DFT results

1. Rb2SeO3 (space group P321): r²SCAN mean Bader charge (Rb) 0.87 e, mean Bader charge (Se) 1.93 e, mean Bader charge (O) -1.22 e
2. NaCeSe2 (space group R-3m): r2SCAN+rVV10 mean Bader charge (Na) 0.86 e, mean Bader charge (Ce) 1.80 e, mean Bader charge (Se) -1.33 e
3. AgBiBr4 (space group P2/m): r2SCAN+rVV10 mean Bader charge (Ag) 0.51 e, mean Bader charge (Bi) 1.51 e, mean Bader charge (Br) -0.51 e
4. Hf2Fe2Ir2ZnAl (space group P-4m2): r²SCAN mean Bader charge (Hf) 1.61 e, mean Bader charge (Fe) -0.24 e, mean Bader charge (Ir) -2.34 e, mean Bader charge (Zn) 0.16 e, mean Bader charge (Al) 1.77 e
5. TaW2 (space group Cmcm): r²SCAN mean Bader charge (Ta) 0.75 e, mean Bader charge (W) -0.37 e
6. CaMg9Ni3 (space group C2/m): r²SCAN mean Bader charge (Ca) 1.30 e, mean Bader charge (Mg) 1.14 e, mean Bader charge (Ni) -3.86 e
7. Y3Cu2Si4 (space group C2/m): r²SCAN mean Bader charge (Y) 1.70 e, mean Bader charge (Cu) -0.78 e, mean Bader charge (Si) -0.88 e
8. Hf2MoCo3 (space group P6_3/mmc): r²SCAN mean Bader charge (Hf) 1.40 e, mean Bader charge (Mo) -0.47 e, mean Bader charge (Co) -0.77 e